[PBEsol on HSE06 geometries] h-BN [P63/mmc], C on B's site next to Mg on B's site, at the measured lattice, charge -1, spin 1/2, about C1 symmetry, nucleus: B with 3 N at 1.38 to 1.51 Å, 2.59 Å from the atom with the most spin (remark: this charge is never the stable one): ¹¹B isotropic HFCC = 2.03 MHz, b(¹¹B) (A∥ = a + 2b) = 2.12 MHz, ¹¹B quadrupolar coupling constant C_Q = 3.08 MHz, Voronoi atomic spin population ρ = 0.035 electrons